Calculated properties

compound; space group; case; functional; remark; result; experiment
half-Heusler DyNiSb; -; (1 1 0) surface plane, 4.4 Å thin film; MACE-MPA-0 (machine-learned potential); -; surface formation energy 1.15 J m⁻²; -
B20 NiSi; P2_13; (0 0 1) surface plane, 8.9 Å thin film; GGA-PBEsol; -; surface formation energy 1.09 J m⁻²; -
TiSi; Cmmm; Nb at the Ti position, doped with 25% niobium; GGA-PBEsol; -; "a-axis lattice constant 3.565 angstrom; unit cell dimension b 4.283 angstrom; lattice parameter c 3.789 angstrom; average distance from the dopant site to its 12 nearest neighbors 2.749 angstrom; relative change in mean atomic volume 2.471 %"; -
NiAs-type IrSn; P63/mmc; (11-20) surface, 4.0 Å film; GGA-PBE; doubtful; DOS near EF (about ±0.2 eV) 0.984 states/eV per atom; -
ordered Hf0.5Zr0.5; R-3m; (10-10) surface plane, 3.7 Å thin film; GGA-PBE; -; surface formation energy 1.61 J m⁻²; -
Sc5N4P; I4/m; (0 0 1) surface plane, 9.5 Å thin film; GGA-PBE; -; surface formation energy 0.61 J m⁻²; -
GaSb; -; (1 1 0) surface plane, 8.6 Å thin film; PBEsol+D3(BJ); -; computed smallest direct gap 1.022 eV; bulk GaSb (zincblende, F-43m): band gap = 0.73 eV (300 K)
Zr2Ti2CN3; R-3m; F at the N position (next to 3 Ti and 3 Zr), 1 out of 12; GGA-PBEsol; -; DOS near EF (about ±0.4 eV) 0.333 states/eV per atom; -